PBEsol on HSE06 geometries predicts that the Mg<sub>Ga</sub>–H<sub>i</sub> center in GaP (gallium phosphide) (charge -1, spin 1/2, about Cs symmetry, nucleus: Ga with 4 P at 2.35 to 2.36 Å, 3.87 Å from the atom with the most spin) (remark: this charge is never the stable one) has a net unpaired spin inside the atomic Voronoi polyhedron of 0.026 electrons.